Simulation summary

formula; space group; method; ε1 at 633 nm; ε2 at 633 nm
Al3OsU2; P63/mmc; r2SCAN; 4.7; 32
CoFe3Sc2; P63/mmc; r2SCAN; -5.1; 19